{"formula": "rhombohedral Ta2Mo3", "sg": "R-3m", "case": "neutral Ta vacancy (VTa), 35 atoms per supercell", "xc": "optB86b-vdW", "electronic DOS in a window of about ±0.4 eV centered on the Fermi energy [states/eV per atom]": 0.659}